First-principles data

Crystal; System; Theory; Remark; Result
gas-phase reaction W(OH)₃F₃ + H₂O → W(OH)₄F₂ + HF; -; PBE0-D3(BJ)//ωB97X-D3(BJ); the same calculation in ωB97M-V missed its lab check on activation energies; activation enthalpy at 298 K relative to the separated reactants on the singlet surface 56.0 kJ mol⁻¹
the gas-phase abstraction Ru(CH2CHCH2)2(cod) + OH → Ru(cyclo[CH2CH2CHCHCH2CHCHCH])(CH2CHCH2)2 + H2O; cod: 1,5-cyclooctadiene; PBE0-D3(BJ)//ωB97X-D3(BJ); the same calculation in ωB97M-V missed its lab check on activation energies; activation enthalpy ΔH‡ at 298 K for the doublet pathway from isolated reactants -19.5 kJ mol⁻¹
gas-phase reaction SiH₂IN(CH₃)₂ + HI → SiHI₂N(CH₃)₂ + H₂; -; PBE0-D3(BJ)//ωB97X-D3(BJ); the same calculation in ωB97M-V missed its lab check on activation energies; activation enthalpy at 298 K relative to the separated reactants on the singlet surface 109.4 kJ mol⁻¹
homogeneous gas reaction in which Pt(CH₃)₂(CO) oxidatively adds CH₃OH to afford PtH(CH₃O)(CH₃)₂(CO); -; CCSD(T)//ωB97X-D3(BJ); "the same calculation in ωB97M-V missed its lab check on activation energies; its basis overbinds saddles with such heavy atoms, so the barrier is probably too low"; activation enthalpy at 298 K relative to the separated reactants on the singlet surface 93.5 kJ mol⁻¹